Simulation summary

DFT-HSE06 run on ferroelectric orthorhombic hafnia, O vacancy adjacent to F substituting for O, charge 0, spin 1/2, on the O site with 3 Hf at a mean 2.10 Å and the O site with 4 Hf at a mean 2.18 Å, about C1 symmetry, nucleus: Hf with 6 O at 2.09 to 2.23 Å, 3.33 Å from the atom with the most spin (remark: hardly checked against measurements for such a metal; the electron may be partly the host's own; the orbital term is left out, and may be large; the isotropic part lacks core polarization) finished: smallest-magnitude principal value of the ¹⁷⁷Hf hyperfine tensor = -10.4 MHz, principal component of A(¹⁷⁷Hf) with the second-largest magnitude = -21.2 MHz, ¹⁷⁷Hf HFC principal value Aii (greatest in magnitude) = -28.1 MHz